First-principles data

| Compound | Symmetry | System | Theory | Seebeck coefficient at 300 K (doping 1e+18 per cm³) [μV/K] | Seebeck coefficient at 300 K (doping 1e+19 per cm³) [μV/K] | Seebeck coefficient at 300 K (doping 1e+20 per cm³) [μV/K] | Seebeck coefficient at 300 K (doping 1e+21 per cm³) [μV/K] |
|---|---|---|---|---|---|---|---|
| LiMo2O5(AsO4) | Pmmn | holes | r²SCAN + SOC | 708 | 509 | 310 | 114 |
| TeSe₂O₆ | #14 | electrons | r²SCAN + SOC | -415 | -227 | -99 | -54 |